First-principles data

When GaN (P63mc) with Ti on 6.25% of the Ga sites (2.7×10²¹ cm⁻³) (periodic array of neutral dopants, at the undoped r2SCAN lattice, site symmetry m, no spin-orbit coupling) is calculated with HSE06 on r²SCAN geometries (remark: not checked against measurements; another form is close in energy, and other methods may prefer it; one dopant per cell can't show mixed charge states), the number of free carriers per dopant atom in the host bands is 0.00.